formula & system & theory & remark & result \\
\hline
RhF$_{6}$ adsorbate on RhSi(011) in the MnP structure type (axis setting b < a < c), Si-terminated and precovered with 12.6 Si atoms per nm² & in-plane cell area 1.58 nm² & rev-vdW-DF2 & this method missed its lab check on clean surfaces; the surface itself rearranges; the layer rearranges into a higher form than its reference, and a lower one may exist; an adsorbed state may be short-lived; it may split as it lands; the search may have missed a lower arrangement of the layer & ΔE$_{ads}$ (negative for stable adsorption) -7.79 eV \\
ZrCl4 adsorbed on fluorinated wurtzite ZnO(0001), with 5.6 bridging F per nm² & coverage 0.92 per nm², intact & ωB97M-V//r²SCAN+rVV10 & not checked against measurements; the slab has an unscreened polarization field; at best metastable, as a reacted form is lower in r2SCAN+rVV10; a bond of the surface opens & binding energy to the surface (negative if bound) -3.03 eV \\
WF$_{6}$ adsorbate on a (111) diamond face whose top carbon atoms each carry one hydrogen atom & molecular adsorption, coverage 1.14 nm⁻² & r²SCAN+rVV10 & not checked against measurements; the gap nearly closes, so it's sensitive to the cell and method & binding energy to the surface (negative if bound) -0.45 eV \\
Br-precovered Mo(110) (5.3 Br per nm²) with adsorbed (CH3)2NNH2 & simulation cell of 1.12 nm² in the surface plane & RPBE//rev-vdW-DF2 & the same calculation in rev-vdW-DF2 missed its lab check on clean surfaces & ΔE$_{ads}$ (negative for stable adsorption) 0.33 eV; adsorption energy relative to that on the clean surface (positive = destabilized) 0.95 eV \\
NH2 adsorbed on bare TiC(100) & coverage 0.82 per nm², intact & rev-vdW-DF2 & the same calculation in r2SCAN+rVV10 missed its lab check & binding energy to the surface (negative if bound) -2.41 eV \\
aniline adsorbed on hydroxylated tetragonal SrTiO3(001), SrO-ended, with 3.3 OH that bridge two Sr and 3.3 lattice OH per nm² & coverage 0.83 per nm², intact & RPBE-D3//r²SCAN+rVV10 & not checked against measurements; the real surface's reconstruction is left out; the surface is metastable, as it has a lower form; a bond of the surface opens & binding energy to the surface (negative if bound) -1.00 eV \\
WCl$_{5}$ on fluorinated anatase TiO$_{2}$(101) (5.2 terminal and 5.2 bridging F per nm²) & molecular adsorption, coverage 0.86 nm⁻² & RPBE-D3//r²SCAN+rVV10 & not checked against measurements; the gap nearly closes, so it's sensitive to the cell and method & binding energy to the surface (negative if bound) -0.93 eV \\
O$_{2}$ adsorbate on a clean amorphous Al$_{2}$O$_{3}$ substrate & molecular adsorption, coverage 0.90 nm⁻² & r²SCAN+rVV10 & not checked against measurements; one small patch, and a learned potential made the glass & binding energy to the surface (negative if bound) -0.26 eV \\
adsorbed SiCl$_{4}$ on tetragonal WSi$_{2}$(112) (Si termination, 18.5 W/nm² preadsorbed) & in-plane cell area 1.24 nm² & rev-vdW-DF2 & this method missed its lab check on clean surfaces; an adsorbed state may be short-lived; it may split as it lands; the layer is metastable & ΔE$_{ads}$ (negative for stable adsorption) -1.33 eV \\
Si(OEt)4 adsorbed on aminated monoclinic HfO2(001), with 3.8 bridging NH2 and 3.8 bridging OH per nm² & coverage 0.95 per nm², intact & r²SCAN+rVV10 & not checked against measurements; the surface is metastable, as it has a lower form & binding energy to the surface (negative if bound) -1.46 eV \\
CH$_{3}$CH$_{2}$OH(ads) on Ru(0001) at a preadsorbed dmpd coverage of 1.3 nm⁻² & 1.59 nm² cell, dmpd: 2,4-dimethylpentadienyl & optB88-vdW//rev-vdW-DF2 & the same calculation in rev-vdW-DF2 missed its lab check on clean surfaces & ΔE$_{ads}$ (negative for stable adsorption) -0.75 eV \\
AlMe2(OiPr) adsorbed on hydroxylated bixbyite In2O3(111), with 3.4 bridging OH per nm² & molecular adsorption, coverage 0.56 nm⁻² & rev-vdW-DF2//r²SCAN+rVV10 & not checked against measurements; counts from the monomer, though the vapour can be largely dimers & binding energy to the surface (negative if bound) -2.52 eV \\
Zr(NMe2)4 adsorbed on α-cristobalite SiO2(101) with 4.9 F per nm² & coverage 0.61 per nm², intact & r²SCAN+rVV10 & not checked against measurements; at best metastable, as a reacted form is lower in r2SCAN+rVV10 & binding energy to the surface (negative if bound) -0.94 eV \\
MoF$_{6}$ on a GaN(0001) slab with NH$_{2}$ on three out of four top Ga atoms and NH$_{3}$ on the others & molecular adsorption, coverage 0.95 nm⁻² & HSE06-D3//r²SCAN+rVV10 & not checked against measurements; the program warned about an electronic state; the gap nearly closes, so it's sensitive to the cell and method; the slab has an unscreened polarization field & binding energy to the surface (negative if bound) -0.28 eV \\
Si$_{2}$Cl$_{6}$ adsorbate on the Si termination of Mo$_{3}$Si(110) with an existing N(CH$_{3}$)$_{2}$ adlayer (3.0 N(CH$_{3}$)$_{2}$ nm⁻²) & in-plane cell area 1.35 nm² & RPBE//rev-vdW-DF2 & the same calculation in rev-vdW-DF2 missed its lab check on clean surfaces & ΔE$_{ads}$ (negative for stable adsorption) 0.30 eV \\
AlI$_{3}$ on the Al-terminated (10$\bar{1}$1) surface of Ni$_{2}$Al$_{3}$ & - & rev-vdW-DF2 & this method missed its lab check; some starts fell apart, so it may be short-lived & ΔE$_{ads}$ (negative for stable adsorption) -2.92 eV; ΔE$_{f}$ (vs. Al(s), HI(g), H$_{2}$(g)) -5.64 eV \\
BF3 adsorbed on hydroxylated β-Ga2O3(010), with 5.8 terminal OH and 5.8 bridging OH per nm² & coverage 0.73 per nm², intact & ωB97M-V//r²SCAN+rVV10 & not checked against measurements; a bond of the surface opens & binding energy to the surface (negative if bound) -1.62 eV \\
Rh(C$_{2}$H$_{4}$)$_{2}$(C5H7O2) on Al-precovered Rh(111) (11.4 Al per nm²) & 1.57 nm² cell, acac: acetylacetonate & RPBE//rev-vdW-DF2 & the same calculation in rev-vdW-DF2 missed its lab check on clean surfaces; the surface itself rearranges; it may split as it lands; the layer has a lower arrangement that the search missed; the search may have missed a lower arrangement of the layer & ΔE$_{ads}$ (negative for stable adsorption) -2.31 eV \\
HI on RuAl(100) with Al termination and an I precoverage of 5.6 per nm² & in-plane cell area 1.07 nm² & r²SCAN+rVV10//rev-vdW-DF2 & the same calculation in rev-vdW-DF2 missed its lab check on clean surfaces; an adsorbed state may be short-lived & ΔE$_{ads}$ (negative for stable adsorption) -0.52 eV \\
Ru(EtCp)2 adsorbed on bare β-Si3N4(0001) & molecular adsorption, coverage 0.67 nm⁻² & rev-vdW-DF2//r²SCAN+rVV10 & not checked against measurements; partly dissociated, with a bond stretched by over 18%; the surface is metastable, as it has a lower form & binding energy to the surface (negative if bound) -3.37 eV \\
Zr(NEtMe)4 adsorbed on Ge(100)-(2×1), with one OH and one H on each dimer, and every OH on the same side of the row & molecular adsorption, coverage 0.39 nm⁻² & RPBE-D3//r²SCAN+rVV10 & not checked against measurements; at best metastable, as a reacted form is lower in r2SCAN+rVV10 & binding energy to the surface (negative if bound) -1.09 eV \\
O$_{3}$ adsorbed on Ir(111) precovered with 1.9 hfac per nm² & 1.61 nm² cell, hfac: hexafluoroacetylacetonate & RPBE//rev-vdW-DF2 & the same calculation in rev-vdW-DF2 missed its lab check on clean surfaces; the layer rearranges into a higher form than its reference, and a lower one may exist; an adsorbed state may be short-lived; it may split as it lands & ΔE$_{ads}$ (negative for stable adsorption) -1.08 eV \\
SiH2Cl2 adsorbed on bare Si(111), with adatoms and rest atoms (2×2) & coverage 0.65 per nm², intact & rev-vdW-DF2//r²SCAN+rVV10 & the same calculation in r2SCAN+rVV10 missed its lab check; at best metastable, as a reacted form is lower in r2SCAN+rVV10 & binding energy to the surface (negative if bound) -0.41 eV \\
GaMe3 adsorbed on bare monoclinic WO3(001) & molecular adsorption, coverage 0.92 nm⁻² & rev-vdW-DF2//r²SCAN+rVV10 & not checked against measurements; at best metastable, as a reacted form is lower in r2SCAN+rVV10 & binding energy to the surface (negative if bound) -0.68 eV \\
adsorbed HCl on RhAl(110) (mixed Al/Rh termination, O precoverage 8.9 nm⁻²) & in-plane cell area 1.01 nm² & optB88-vdW//rev-vdW-DF2 & the same calculation in rev-vdW-DF2 missed its lab check on clean surfaces; the surface itself rearranges; an adsorbed state may be short-lived; only a state on top of the layer, and a chemisorbed one may have been missed; may include a further rebuilding of the surface & ΔE$_{ads}$ (negative for stable adsorption) -0.43 eV \\
Si$_{2}$Cl$_{6}$/PtSi(011) (b < a < c setting, Si-terminated) with 5.1 F/nm² preadsorbed & in-plane cell area 1.58 nm² & r²SCAN+rVV10//rev-vdW-DF2 & the same calculation in rev-vdW-DF2 missed its lab check on clean surfaces & ΔE$_{ads}$ (negative for stable adsorption) -0.53 eV; adsorption energy relative to that on the clean surface (positive = destabilized) 0.04 eV \\
CH$_{3}$ on Al$_{3}$Ti(110) with Al termination and an Cl precoverage of 10.0 per nm² & in-plane cell area 1.4 nm² & optB88-vdW//rev-vdW-DF2 & the same calculation in rev-vdW-DF2 missed its lab check on clean surfaces; the surface itself rearranges; the layer rearranges into a lower form than its reference; an adsorbed state may be short-lived; may include a further rebuilding of the surface & ΔE$_{ads}$ (negative for stable adsorption) -1.32 eV; adsorption energy relative to that on the clean surface (positive = destabilized) 0.63 eV \\
Hf(NMe2)4 adsorbed on bare TaC(100) & coverage 0.78 per nm², intact & vdW-DF2 & the same calculation in r2SCAN+rVV10 missed its lab check & binding energy to the surface (negative if bound) -2.09 eV \\
SiH$_{4}$/IrSi(011) (b < a < c setting, Si-terminated) with 5.7 F/nm² preadsorbed & in-plane cell area 1.57 nm² & r²SCAN+rVV10//rev-vdW-DF2 & the same calculation in rev-vdW-DF2 missed its lab check on clean surfaces; the surface itself rearranges; an adsorbed state may be short-lived; it may split as it lands; the layer has a lower arrangement that the search missed & ΔE$_{ads}$ (negative for stable adsorption) -0.59 eV \\
AsH3 adsorbed on bare Si0.5Ge0.5(100), with buckled dimers (p(2×2)) & coverage 0.82 per nm², intact & RPBE-D3//r²SCAN+rVV10 & the same calculation in r2SCAN+rVV10 missed its lab check; one random arrangement of the alloy; at best metastable, as a reacted form is lower in r2SCAN+rVV10 & binding energy to the surface (negative if bound) -0.73 eV \\
CH3 adsorbed on Al-terminated Al3Ta(110) precovered with 9.3 C per nm² & 1.4 nm² cell & RPBE//rev-vdW-DF2 & the same calculation in rev-vdW-DF2 missed its lab check on clean surfaces; the surface itself rearranges; the layer rearranges into a lower form than its reference; the layer has a lower arrangement that the search missed; the search may have missed a lower arrangement of the layer; may include a further rebuilding of the surface & ΔE$_{ads}$ (negative for stable adsorption) -2.18 eV \\
RuCl2(CO)3 adsorbed on Ru/Si-terminated CsCl-type RuSi(110) precovered with 16.5 Ru per nm² & in-plane cell area 0.97 nm² & RPBE//rev-vdW-DF2 & the same calculation in rev-vdW-DF2 missed its lab check on clean surfaces; the program warned about an electronic state; an adsorbed state may be short-lived; it may split as it lands & ΔE$_{ads}$ (negative for stable adsorption) -3.73 eV; adsorption energy relative to that on the clean surface (positive = destabilized) -2.55 eV \\